1. tetragonal ordered Mg0.5Zn0.25Cd0.25Te (space group P-4m2), m/n superlattice, m = 3, n = 3: DFT-PBEsol CBM effective mass 0.12 m₀
2. monoclinic RuPtNi2Ge4 (space group Pm): DFT-PBEsol average DOS within approximately ±0.4 eV of the Fermi level 0.351 states/eV per atom
3. tetragonal AgPb (space group P4/nmm), m/n superlattice, m = 2, n = 2: DFT-PBEsol calculated bandgap energy 0.00 eV
4. ScSbTe3, nanosheet: r²SCAN+rVV10 (remark: doubtful) ionization energy 4.67 eV
5. Al3SbAs2 (space group P3m1): PET-OMAD-S (machine-learned potential) ΔEf -0.30 eV/atom
6. AlB2-type tantalum diboride: DFT-PBE average DOS within approximately ±0.4 eV of the Fermi level 0.326 states/eV per atom
7. hexagonal ordered Mo0.5W0.5B2 (space group P-6m2), m/n superlattice, m = 2, n = 2: DFT-PBE average DOS within approximately ±0.4 eV of the Fermi level 0.267 states/eV per atom
8. orthorhombic Cu3TeSe (space group Pmm2), m/n superlattice, m = 3, n = 3: PET-OMat-S (machine-learned potential) compression modulus 69 GPa
9. monoclinic TiW2VC2 (space group Pm): SCAN (remark: doubtful: it includes the strain energy of another functional's geometry) ΔEf -0.37 eV/atom
10. Sb2SeTe2, nanosheet, bilayer, parallel stacking, Se over Te: DFT (LDA) (remark: doubtful) ionization energy 4.47 eV
11. HfZrGeSiO8 (space group I-4), 1 + 1 superlattice: MACE-MPA-0 (machine-learned potential) ΔEf -2.98 eV/atom
12. monoclinic SnPbGe2P2As2 (space group Cm), m/n superlattice, m = 1, n = 1: PET-OMat-S (machine-learned potential) arithmetic mean of the Voigt and Reuss shear moduli 20.83 GPa, E_VRH 54.39 GPa, Poisson's ratio (Voigt–Reuss–Hill average) 0.306, polycrystalline P-wave velocity 3.442 km/s, aggregate shear-wave velocity VS 1.820 km/s, ΘD (elastic) 214.4 K
13. trigonal ordered Mg0.5Zn0.5SiN2 (space group P3m1), m/n superlattice, m = 1, n = 1: DFT-PBEsol average volume per atom 10.7 A^3/atom
14. tetragonal TiVO4 (space group P-42_1m), m/n superlattice, m = 2, n = 2: DFT-PBEsol ΔEf -2.79 eV/atom
15. AgCu3Ni2AlSn (space group Pmm2), 1 + 1 superlattice: DFT-r2SCAN average volume per atom 13.3 A^3/atom
16. MoS2, sheet, two layers, parallel, S over a hollow: PBE+D3(BJ) (remark: doubtful) ionization energy 5.35 eV
17. orthorhombic In3PAsSb (space group Imm2): PET-MAD-S 1.6+D3(BJ) (machine-learned potential) ΔEf -0.28 eV/atom
18. InTe, sheet, two layers, parallel, Te over a hollow: DFT-HSE06 ionization energy 5.41 eV
19. trigonal ordered Al0.5Ga0.5N (space group P3m1), m/n superlattice, m = 1, n = 1: GLLB-SC calculated bandgap energy 4.31 eV
20. monoclinic BAlSbAs (space group Pc), m/n superlattice, m = 2, n = 2: PET-OMat-S (machine-learned potential) ΔEf 0.18 eV/atom
21. Co3Ni (space group Imm2): DFT (LDA) magnetic moment 1.35 Bohr magnetons per atom
22. trigonal Cd2PCl (space group P3m1): DFT-PBE average volume per atom 29.8 A^3/atom
23. ordered HfNI0.5Br0.5, nanosheet, bilayer, parallel stacking, I over Br: HSE06@PBE calculated bandgap energy 1.53 eV
24. rhombohedral LiBiTiSnO6 (space group R3), m/n superlattice, m = 1, n = 1: HSE03 calculated bandgap energy 3.29 eV
25. Ba2SnPbAs2I2 (space group Pmm2), 2 + 2 superlattice: DFT-PBE avg. distance from Sn to its 2 NNs 2.773 Å
26. WSeTe, nanosheet, bilayer, 180° twist, Te on top of Se: DFT-HSE06 calculated minimum direct energy gap 1.384 eV
27. Al2GeI2, nanosheet, double layer, interlayer rotation 180°, I–I eclipsed across the interface: DFT (LDA) calculated bandgap energy 0.00 eV
28. antiperovskite Y3AlC: SevenNet-l3i5 (machine-learned potential) average volume per atom 23.4 A^3/atom
29. triclinic Nb2Mo2W2IrPt (space group P1), m/n superlattice, m = 4, n = 4: PET-OMat-S (machine-learned potential) average volume per atom 16.3 A^3/atom
30. monoclinic ordered BeI0.25Br1.5Cl0.25 (space group Pm), m/n superlattice, m = 1, n = 1: r²SCAN+D3(BJ) average volume per atom 27.1 A^3/atom
31. In3GaAl2Sb6 (space group P-4m2): DFT-PBEsol a-axis lattice constant 4.488 Å, length of lattice vector c 18.89 Å, density 5.230 g/cm3, average nearest-neighbor distance 2.712 Å, avg. distance from Sb to its 4 NNs 2.743 Å
32. PbSiSnGe (space group Pm), 2 + 2 superlattice: PBE+D3(BJ) average DOS within approximately ±0.4 eV of the Fermi level 0.189 states/eV per atom